ZrMnAl in Imma, #74 (ion: Mn, by: vacancy, directions: 1) was studied in a learned potential (on structures that it relaxed and DFT didn't), where its ML-potential V_Mn hopping barrier E_mig for the easiest percolating pathway equals 0.87 eV.

Within DFT (r2SCAN), La2AuSb4 in P-4m2 is found to have a ΔEf of -0.94 eV/atom.

Within DFT (r2SCAN), Fe2PtGe in P4/mmm, #123 is found to have a net magnetic moment μ of 1.44 μB/atom.

Within r²SCAN+rVV10, Tl2C2O4 in Pbam, #55 is found to have a ΔEf of -1.14 eV/atom.

Within DFT (r2SCAN), NaCl-type SrTe is found to have a modulus of elasticity in shear of 22 GPa and a Young modulus of 56 GPa.

Within DFT (r2SCAN), Mg2Sn3O8 in R-3m, #166 is found to have a ρ_calc of 5.67 g/cm3, a formation energy with respect to competing phases of 90 meV atom⁻¹ and a cohesive energy (E_coh) of 4.89 eV/atom.

CoNiAl2 in Fm-3m, #225 was studied in DFT (r2SCAN), where its volume equals 11.7 Å³/atom.

Within DFT (r2SCAN), Al35CmN36 in P3m1, #156 (remark: the magnetic order is undecided) is found to have a maximum local magnetic moment of 6.08 μB, a saturation magnetisation μ_0M_s of 0.11 T and a FM stabilisation energy against the most favourable competing order of 0.0 meV per magnetic atom.